Fe_n cluster (n = 6) adsorbed on a 1T-phase PtSe2 monolayer, lowest-energy structure lying parallel to the surface
functional: r²SCAN+rVV10
remark: the flat form may be barely stable, or a saddle; the flat form isn't level
shortest Fe-Fe bond length in the cluster: 2.35 Å
shortest adsorbate–Se(surface) distance: 2.42 Å
net Bader charge of the cluster: 1.96 e
sum of the Hirshfeld spin moments of the cluster atoms: 19.2 μ_B
cluster adhesion energy referenced to the unrelaxed gas-phase cluster in its supported shape (positive means bound): 6.35 eV

a 6-atom Fe cluster on bare AlN(10-10), lowest flat-lying form
functional: r²SCAN+rVV10
remark: the flat form isn't level
shortest Fe-Fe bond length in the cluster: 2.21 Å
shortest adsorbate–N(surface) distance: 1.90 Å
net Bader charge of the cluster: 0.36 e
sum of the Hirshfeld spin moments of the cluster atoms: 19.1 μ_B
cluster adhesion energy referenced to the unrelaxed gas-phase cluster in its supported shape (positive means bound): 9.75 eV